Compound; Symmetry; System; Functional; Result
IrSr₅Ba₄; I4/mmm; neutral native strontium interstitial, 30-atom cell; PBEsol; density of states within about 0.4 eV of the Fermi level 1.182 states/eV per atom
Ti5VC3; Cmmm; Hf substituting for V, 1 in 4; PBEsol; density of states within about 0.4 eV of the Fermi level 0.656 states/eV per atom
Al₄RhMg₂Ge₂; C2/m; neutral rhodium on the germanium site, 36-atom cell; r2SCAN; density of states within about 0.4 eV of the Fermi level 0.213 states/eV per atom
Y₈GeAs₄S₃; R3̄m; neutral boron interstitial, 32-atom cell; v2-sregTM; density of states within about 0.4 eV of the Fermi level 0.249 states/eV per atom
TiCu2; Fd-3m; -; LDA; "density of states within about 0.4 eV of the Fermi level 1.246 states/eV per atom; spin polarisation near the Fermi level 30.02 %; largest spin moment on one atom 0.972 μB"
ordered Ge₃.₅Si₂.₅C; R3m; tin on the germanium site (site 7 of 7), 1 in 21; HSE06; density of states within about 0.4 eV of the Fermi level 0.048 states/eV per atom
SnCd₇S₂Se₆; P1; neutral vacant sulfur site (next to 4 Cd and 2 Sn), 32-atom cell; PBEsol; density of states within about 0.4 eV of the Fermi level 0.143 states/eV per atom
W₃TaSe₆Te₂; Pmm2; bismuth on the selenium site (site 1 of 3), 2.78% Bi; rVV10; density of states within about 0.4 eV of the Fermi level 0.366 states/eV per atom
B2 NiAl; Pm-3m; Mg substituting for Ni, 1 in 16; PBEsol; density of states within about 0.4 eV of the Fermi level 0.412 states/eV per atom
NbZr₂Hf₂S₁₀; P3m1; neutral vacant sulfur site (site 1 of 10), 45-atom cell; optB88-vdW; density of states within about 0.4 eV of the Fermi level 0.348 states/eV per atom
Rh₃Se₈; R3̄; -; rev-vdW-DF2; density of states within about 0.4 eV of the Fermi level 0.326 states/eV per atom
AuNiPt₄; P4/mmm; neutral vacant platinum site (next to 4 Ni and 8 Pt), 24-atom cell; OFR2; "density of states within about 0.4 eV of the Fermi level 1.159 states/eV per atom; spin polarisation near the Fermi level -12.43 %; net spin moment of the cell 4.989 μB; largest spin moment on one atom 0.792 μB"